Q: What does DFT (r2SCAN) give for InAuLi2 (F-43m) (under 5 GPa pressure) (remark: doubtful)?
A: The lowest zone-center optical phonon frequency (negative if imaginary) is 136.0 cm-1.

Q: What does PET-OMat-S (machine-learned potential) give for Ni3PdGeSi3 (Pm)?
A: The compression modulus is 149 GPa.

Task: estimate the DFT (PBE) result for MnPO4 (manganese(III) phosphate) (Cmcm).
Answer: atomic volume 11 Å³ per atom

Q: What does MACE-MPA-0 (machine-learned potential) give for Fe4Zr3Sb2 (P-62m) (+4.5% uniaxial strain parallel to [11-20])?
A: The strain energy is 11.88 meV per atom and the σ_uniaxial (tensile > 0) is 4.601 GPa.

Q: What does DFT (PBEsol) give for BiAuF4 (Cmmm) (remark: doubtful)?
A: The hole effective mass (harmonic mean over directions) is 2.499 m0.

Q: What does HSE03 give for Sr3PCl3 (Pm-3m)?
A: The computed direct gap E_g,dir is 2.134 eV.

Task: estimate the hybrid DFT (HSE06) result for Zn4CdS3Se2 (R3m).
Answer: computed bandgap energy 2.4 eV

Q: What does DFT (r2SCAN) give for Al5YN6 (P-3m1)?
A: The average electron effective mass is 0.57 m0.

Task: estimate the DFT (PBEsol) result for BaSrTi2O6 (I4mm) (+1.5% shear strain between [001] and [100]).
Answer: average electron effective mass 0.75 m0

Task: estimate the SevenNet-0 (machine-learned potential) result for Sn2GeC (P-4m2) (remark: doubtful: it relaxed to a cell whose proportions differ from the given one's by over 8%; without LO-TO splitting).
Answer: top zone-centre optical mode 485 cm-1

Q: What does MACE-MPA-0 (machine-learned potential) give for Ta3Re7 (P3m1)?
A: The atomic volume is 16 Å³ per atom.

Q: What does DFT (PBE) give for Co7Ga6Ge2 (Fd-3m)?
A: The computed band gap on the k-point mesh, which may exceed the true gap (0 if below 0.1 eV) is 0.00 eV.